{"formula": "sinoite (Si₂ON₂)", "case": "As_N", "xc": "G0W0@r2SCAN + r2SCAN relaxation energies", "remark": "an unsure finite-size correction; the host's gap may be too narrow; not converged with the cell's size; not checked against measurements", "double donor level (+1/+2) above Ev [eV]": 0.99}
{"formula": "α-cristobalite SiO₂(101) with 4.9 single Si-OH groups per nm²", "case": "etch step (*NH)3SiF + H2O(g) → (*NH)2SiF(OH) + *NH2 (H2O breaking the Si-N back bond; NH in place of three of the site's O neighbours), cell area 1.63 nm²", "xc": "r2SCAN+rVV10", "remark": "this method missed its lab check on barriers", "intrinsic barrier from the adsorbed state [eV]": 1.50, "relative energy of the transition state, with the separated reactants as zero [eV]": 0.77, "reverse activation energy [eV]": 0.89}
{"formula": "C₂H₆* on Mo(321)", "xc": "rev-vdW-DF2", "remark": "this method missed its lab check on binding energies", "harmonic ΔG_ads at 200 °C, 10 Pa [eV]": 0.64, "harmonic ΔG_ads at 300 °C, 10 Pa [eV]": 0.85, "harmonic ΔG_ads at 400 °C, 10 Pa [eV]": 1.05}
{"formula": "amorphous In-Ga-Zn oxide (In:Ga:Zn = 4:1:1)", "case": "Zn atom (neighbours O at 1.90, 1.96, 2.02 and 2.08 Å; nearest metal Ga at 2.93 Å; 3.48 Å from the defect) at interstitial H (charge +1; as a hydroxyl; nearest metals Zn at 2.3 Å, In at 2.6 Å, Ga at 2.7 Å, In at 2.7 Å and In at 2.9 Å)", "xc": "HSE06 on r2SCAN geometries", "remark": "such values missed their lab check; a learned potential made the glass; includes a lasting rearrangement of the glass", "⁶⁷Zn C_Q [MHz]": -25.0, "electric field gradient asymmetry parameter": 0.16}
{"formula": "single gas-phase pair of neutral P and Sr atoms", "case": "b = 0 trajectory on the lowest electronic state found, as a function of relative translational energy", "xc": "scalar-relativistic r2SCAN", "remark": "not checked against measurements", "r_min(E = 1 eV) [Å]": 1.967, "r_min(E = 3 eV) [Å]": 1.837, "r_min(E = 10 eV) [Å]": 1.600, "r_min(E = 30 eV) [Å]": 1.332, "r_min(E = 100 eV) [Å]": 1.043, "r_min(E = 300 eV) [Å]": 0.766}
{"formula": "amorphous InGaZnO₄ generated with a cooling rate of 270 K/ps", "case": "Ga atom (bonded to 4 O at 1.82 to 1.88 Å), sample 2, generated by quenching, no defect introduced", "xc": "r²SCAN", "remark": "such values missed their lab check; a learned potential made the glass", "⁷¹Ga QCC (C_Q) [MHz]": -17.5, "electric field gradient asymmetry parameter": 0.72}
{"formula": "Cu at a (20-21)[1-210] STGB in hcp Ru", "case": "on Ru sites, solute coverage 1.39 atoms/nm²", "xc": "r²SCAN", "minimum Cu–Ru separation [Å]": 2.68, "copper solute charge by Bader partitioning [e]": 0.09, "change in grain boundary normal expansion with respect to the clean boundary [Å]": 0.00}
{"formula": "InP (F-43m) with a substitutional selenium concentration of 1.2×10²¹ cm⁻³ (6.25% of the phosphorus sublattice)", "case": "without spin-orbit coupling, r2SCAN+rVV10 cell size and shape kept as before doping, periodically spaced neutral dopants", "xc": "LAK on r2SCAN geometries", "remark": "not checked against measurements; the sampled k-points may miss some valleys", "Fermi energy above the conduction band edge for jellium doping of the pure host to the same electron density [eV]": 0.907}